1. intermetallic Pd3AgZn (space group #12): DFT-r2SCAN interband part of Im ε(ω) at a photon energy of 3 eV 9.8, interband part of Im ε(ω) at a photon energy of 5 eV 5.0
2. intermetallic VNi9Al2 (space group #123): DFT-r2SCAN bulk elastic modulus 216 GPa
3. CmCr2B6 (space group #71): DFT-r2SCAN unscreened plasma frequency 3.78 eV, RMS Fermi velocity 3.93 ×10⁵ m/s, resistivity–mean free path product (ρλ) 14.5 ×10⁻¹⁶ Ω m², lowest Drude plasma frequency 3.65 eV, Drude plasma energy (maximum over directions) 3.86 eV, product of bulk resistivity and mean free path (ρ0λ) along the optimal axis 13.2 ×10⁻¹⁶ Ω m²
4. LaFeSiN (space group #129): DFT-r2SCAN unscreened plasma frequency 2.90 eV, RMS Fermi velocity 4.37 ×10⁵ m/s, resistivity–mean free path product (ρλ) 28.0 ×10⁻¹⁶ Ω m², lowest Drude plasma frequency 2.48 eV, Drude plasma energy (maximum over directions) 3.09 eV, product of bulk resistivity and mean free path (ρ0λ) along the optimal axis 24.9 ×10⁻¹⁶ Ω m²
5. K7N12Cl (space group #148): DFT-r2SCAN K 3p orbital occupancy per atom 6.0, K 3p-band center vs. EF (occupied states) -15.64 eV, N 2p orbital occupancy per atom 3.4, N 2p-band center vs. EF (occupied states) -7.41 eV, Cl 3p orbital occupancy per atom 5.8, Cl 3p-band center vs. EF (occupied states) -5.32 eV
6. cesium rubidium barium bromide (Cs3Rb2BaBr6) (space group #12): r2SCAN+rVV10 magnitude of the Ba quadrupole coupling constant 11.8 MHz, highest pure quadrupole resonance frequency of barium 6.07 MHz
7. barium platinum arsenide (Ba8PtAs2) (space group #12): DFT-r2SCAN total spin magnetic moment with spin-orbit coupling 1.21 μB per formula unit
8. C18H11BrCl2N2O (space group #2): DFT-HSE06 computed direct gap Eg^dir 3.34 eV, computed Eg (with SOC) 3.26 eV
9. intermetallic LaCoNi4 (space group #65): DFT-r2SCAN mean atoms-in-molecules (AIM) charge on La 1.44 e, mean atoms-in-molecules (AIM) charge on Co -0.07 e, mean atoms-in-molecules (AIM) charge on Ni -0.34 e
10. C12H13N3O5 (space group #2): r2SCAN + spin-orbit coupling valence-band spin-splitting energy 0.00 meV, valence-band spin-splitting constant 0.00 eV Å, SOC-induced conduction-band spin splitting 0.00 meV, linear spin-splitting coefficient of the conduction band 0.00 eV Å
11. zirconium sulfide (Zr2S3) (space group #12): DFT-r2SCAN reflectivity for light of wavelength 450 nm 18 %, reflectivity for light of wavelength 550 nm 24 %, reflectivity for light of wavelength 633 nm 44 %, reflectivity for light of wavelength 650 nm 47 %
12. strontium zinc antimonide (Sr3Zn2Sb4) (space group #12): r2SCAN+rVV10 perceptual lightness L* 71, CIE a* -2, CIELAB b* -3, C* (CIELAB color) 4
13. Li2MgIr (space group P-43m): DFT-r2SCAN (remark: metallic, and in good metals electrons carry most of the heat) B/G 2.17, speed of sound (longitudinal) 4.04 km/s, speed of sound (transverse waves) 2.16 km/s, Debye-averaged speed of sound 2.41 km/s, Debye temperature 294 K, minimum lattice thermal conductivity 0.78 W m-1 K-1
14. AuCu3-type ThSn3: DFT-r2SCAN optical absorption per unit volume of a small spherical particle in water between 400 and 700 nm 12 μm²/μm³, optical absorption per unit volume of a small spherical particle in water between 700 and 1350 nm 4.1 μm²/μm³
15. La3CuCo2O9 (space group P-3c1): r2SCAN+U elastic modulus c11 256 GPa, elastic modulus c12 138 GPa, elastic modulus c13 115 GPa, elastic modulus c33 297 GPa, elastic modulus c44 71.2 GPa, elastic modulus c14 -15.3 GPa
16. LiAc2HS3 (space group #71): DFT-r2SCAN average volume per atom 21.5 Å^3/atom